DFT results

At the r2SCAN+rVV10 level, ordered HfTe1.5S1.5 (Pm, no. 6) shows an incompressibility of 33 GPa.